Task: estimate the HSE06 result for Zr5Mo2 (I4/mmm).
Answer: formation energy 0.11 eV/atom

Q: What does HSE06 give for InGa₄P₃Sb₂ (R3m)?
A: The formation energy is -0.30 eV/atom.

Q: What does PBEsol give for AgHg2BS4 (I-4)?
A: The formation energy is -0.24 eV/atom.

Q: What does HSE06 give for Cu2Al2SeSTe2 (C2)?
A: The formation energy is -0.66 eV/atom.